{"compound": "Li₃TeO₄H", "space_group": "P2₁/m, monoclinic", "system": "conduction electrons", "method": "HSE06+SOC", "thermoelectric power at 900 K and a carrier density of 1e+18 cm⁻³ [μV K⁻¹]": -780, "thermoelectric power at 900 K and a carrier density of 1e+19 cm⁻³ [μV K⁻¹]": -582, "thermoelectric power at 900 K and a carrier density of 1e+20 cm⁻³ [μV K⁻¹]": -384, "thermoelectric power at 900 K and a carrier density of 1e+21 cm⁻³ [μV K⁻¹]": -191}
{"compound": "LaTiTaO6", "space_group": "C2", "system": "holes", "method": "HSE06+SOC", "thermoelectric power at room temperature and a carrier density of 1e+18 cm⁻³ [μV K⁻¹]": 672, "thermoelectric power at room temperature and a carrier density of 1e+19 cm⁻³ [μV K⁻¹]": 475, "thermoelectric power at room temperature and a carrier density of 1e+20 cm⁻³ [μV K⁻¹]": 283, "thermoelectric power at room temperature and a carrier density of 1e+21 cm⁻³ [μV K⁻¹]": 122}